First-principles data

[PW6B95-D3(BJ)//ωB97X-D3(BJ)] exchange reaction BBr3(g) + SiH2Cl2(g) → BBr2Cl(g) + SiH2BrCl(g) (remark: not checked against measurements): ΔHr(T = 298 K) = -6.2 kJ mol⁻¹
[ωB97M-V//PBE0-D3(BJ)] gas-phase reaction AlH3(N(CH3)3) → AlH3 + N(CH3)3 (remark: this method missed its lab check): ΔHr(T = 298 K) = 136.2 kJ mol⁻¹
[rev-vdW-DF2//PBE0-D3(BJ)] gas-phase reaction SiCl4 → SiCl3 + Cl: ΔHr(T = 298 K) = 434.6 kJ mol⁻¹
[CCSD(T)//PBE0-D3(BJ)] gas-phase reaction Sb(NEtMe)3 → Sb(NHMe)(NEtMe)2 + C2H4 (remark: not checked against measurements): 298 K reaction enthalpy = 76.8 kJ mol⁻¹
[r2SCAN+rVV10//PBE0-D3(BJ)] gas-phase reaction SiBr2Cl2 → SiBrCl2 + Br: ΔHr(T = 298 K) = 366.0 kJ mol⁻¹
[PBE0-D3(BJ)//ωB97X-D3(BJ)] protonolysis reaction BBr3(g) + HCl(g) → BBr2Cl(g) + HBr(g): ΔHr(T = 298 K) = -10.3 kJ mol⁻¹
[CCSD(T)//PBE0-D3(BJ)] gas-phase reaction ZrBr4 + H2S → ZrBr3(SH) + HBr (remark: not checked against measurements): 298 K reaction enthalpy = 65.5 kJ mol⁻¹
[PBE0-D3(BJ)] the gas-phase reaction TaH(OMe)4 → Ta(OMe)3 + MeOH (remark: not checked against measurements): 298 K reaction enthalpy = 249.8 kJ mol⁻¹, entropy of reaction at 298 K and 1 bar = 213 J/(mol K)
[PBE0-D3(BJ)//ωB97X-D3(BJ)] abstraction ReCl5(g) + SiH3(g) → ReCl4(g) + SiH3Cl(g) (remark: the same calculation in ωB97M-V missed its lab check on transition metals' reaction enthalpies; strong spin-orbit coupling is left out): ΔHr(T = 298 K) = -182.0 kJ mol⁻¹
[ωB97M-V//PBE0-D3(BJ)] gas-phase reaction Li(acac) + H2O → Li(OH) + Hacac, acac: acetylacetonato (remark: not checked against measurements): 298 K reaction enthalpy = 145.1 kJ mol⁻¹, free energy change ΔG for the reaction at 298 K, 1 bar = 139 kJ mol⁻¹, free energy change ΔG for the reaction at 500 K, 1 bar = 135 kJ mol⁻¹, free energy change ΔG for the reaction at 700 K, 1 bar = 131 kJ mol⁻¹
[PBE0-D3(BJ)//ωB97X-D3(BJ)] gas-phase reaction WF6 + Si(OCH3)(OSiH3)3 → W(OSi(OSiH3)3)F5 + CH3F, second reactant: a molecular model of a methoxy group; surface modeled: silica (remark: not checked against measurements): ΔHr(T = 298 K) = -17.2 kJ mol⁻¹
[PW6B95-D3(BJ)//ωB97X-D3(BJ)] the gas-phase ligand exchange GeCl4 + SiH3N(CH3)2 → GeCl3N(CH3)2 + SiH3Cl (remark: not checked against measurements): ΔHr(T = 298 K) = -9.4 kJ mol⁻¹